Computed values

Formula	Space group	Functional	Net magnetic moment [μB/atom]
Fe$_4$Pt$_3$Pd$_2$	#12	r2SCAN+rVV10	1.62